Calculated properties

* Ga₆N₅P in Cm, +4.5% equibiaxial strain in (001): MACE-MPA-0 (machine-learned potential) E_strained − E_unstrained 31.80 meV per atom, half-trace of the in-plane stress tensor (compression negative) 8.107 GPa
* elemental silicon (Si): PBE structural energy difference relative to the I-43m form -81.12 meV per atom